First-principles data

Task: estimate the ωB97M-V//r2SCAN+rVV10 result for F adatom on freestanding monolayer WS$_{2}$ (adsorbate density 0.72 nm^-2) (remark: not checked against measurements).
Answer: E$_{ad}$ (negative values indicate attraction to the surface) -0.91 eV and adsorption energy per half F$_{2}$ molecule consumed, free F$_{2}$ as reference -0.09 eV